[r²SCAN with semicore states] amorphous In-Ga-Zn oxide (In:Ga:Zn = 2:1:1), In atom (bonded to 5 O at 2.05 to 2.26 Å) (the lower in coupling of 2 such), defect-free, quenched sample 3 (remark: such values missed their lab check, which had only other elements; a learned potential made the glass): C_Q(¹¹⁵In) = 189 MHz
[HSE06 on r²SCAN geometries] amorphous In-Ga oxide (In:Ga = 3:1), In atom (neighbours O at 2.17, 2.19, 2.22, 2.23, 2.23, 2.41 and 2.44 Å; nearest metal In at 3.26 Å; 2.81 Å from the defect) at interstitial H (charge +1; as a hydroxyl; nearest metals In at 2.7 Å, In at 2.8 Å, In at 2.8 Å, Ga at 3.0 Å and In at 3.2 Å) (remark: such values missed their lab check, which had only other elements; a learned potential made the glass; includes a lasting rearrangement of the glass; the sign means little, as η is near 1): C_Q(¹¹⁵In) = -119 MHz, EFG asymmetry parameter η = 0.87